Simulation summary

Within revM06, RbLiH2Br2Cl2 (#5) is found to have a mixing energy relative to RbLiH2Cl4 and RbLiH2Br4 in the I222 structure of -23.21 meV atom⁻¹.